Zr4Al3 in P6/mmm, (10-11) surface
functional: r2SCAN meta-GGA
surface energy: 2.0 J/m^2

Cu2HgGeSe2S2 in C2
functional: r2SCAN meta-GGA
calculated band gap Eg: 0.1 eV

Ag2SiSe3 in Cmc21, zinc on the silicon site (Zn_Si)
functional: the study of a defect (r2SCAN+rVV10, along one configuration coordinate)
defect Huang-Rhys factor S: 189.7

Gd24BiGa7O48 in Cm, (021) surface
functional: r2SCAN meta-GGA
surface energy: 1.0 J/m^2

Pt7InSi2 in I4/mmm
functional: r2SCAN meta-GGA
shear modulus G: 69 GPa
E: 189 GPa

chalcopyrite silver aluminium diselenide
functional: an optimally tuned hybrid with spin-orbit coupling
calculated band gap Eg: 2.9 eV
expt.: band gap 2.55 eV (chalcopyrite)

wurtzite cadmium monosulfide in P63mc, (11-20) surface
functional: r2SCAN meta-GGA
adsorption energy of the undissociated H2 molecule with the r²SCAN meta-GGA: -0.06 eV

La5As4Se in Immm, (011) surface
functional: r2SCAN+rVV10
WF: 3.1 eV